Task: estimate the DD-PBE0 on HSE06 geometries result for N on O's site next to interstitial F in alpha-quartz SiO2 [P3221] (charge -1, spin 1/2, about C1 symmetry).
Answer: net spin on all the F atoms 0.07 electrons, net spin on all the N atoms 0.87 electrons, net spin on all the O atoms 0.05 electrons and net spin on all the Si atoms 0.01 electrons

Task: estimate the r²SCAN on HSE06 geometries result for fluorine at an interstitial site in monoclinic InGaZnO4 [P2/m, No. 10] (Ga/Zn row ordering, q = 0, S = 1/2, near-Cs symmetry).
Answer: net spin on all the F atoms 0.03 electrons, net spin on all the Ga atoms -0.02 electrons, net spin on all the In atoms 0.00 electrons, net spin on all the O atoms 0.97 electrons and net spin on all the Zn atoms 0.02 electrons